First-principles data

crystal; system; method; remark; NQCC C_Q for ¹⁷O [MHz]; EFG asymmetry parameter η
a-InGaZnO4 (cooling rate 3 K/ps); "O atom (bonded to 2 In and 2 Zn; 2.73 Å from the defect) at interstitial H (charge -1; as H on metal; nearest metals Zn at 1.6 Å, Zn at 1.8 Å, Ga at 3.0 Å, Zn at 3.4 Å and Zn at 3.4 Å)"; DFT (r2SCAN); "such values missed their lab check; a learned potential made the glass; usually not the lowest form at this charge; includes a lasting rearrangement of the glass"; 3.51; 0.20